orthorhombic ScMo$_2$AlIn$_3$ in Fmm2 was studied in r2SCAN, where its density of states within about 0.4 eV of the Fermi level equals 0.525 states/eV per atom, its shear modulus (Hill average) equals 63.22 GPa, its Young's modulus (Hill average) equals 162.4 GPa, its energy of mixing from ScMo2Al4 and ScMo2In4 in the I4/mmm structure equals 20.23 meV/atom, its Poisson's ratio (Hill average) equals 0.284 and its longitudinal speed of sound in a polycrystal equals 5.277 km/s.
Within rSCAN, As on the Si site in trigonal Y$_3$Ag$_3$Si$_2$Ge in P31m (1/6 substitution) is found to have a density of states within about 0.4 eV of the Fermi level of 0.197 states/eV per atom.
The neutral Pt vacancy (site 2 of 5) in orthorhombic Pt$_7$Ag$_5$ in Pmm2 (cell size N$_{atoms}$ = 36) was studied in r2SCAN+SOC, where its density of states within about 0.4 eV of the Fermi level equals 0.663 states/eV per atom.
The neutral Rh vacancy in hexagonal Ti$_2$Ir$_3$Rh$_3$ in P$\bar{6}$m2 (cell size N$_{atoms}$ = 24) was studied in HSE06, where its density of states within about 0.4 eV of the Fermi level equals 0.554 states/eV per atom.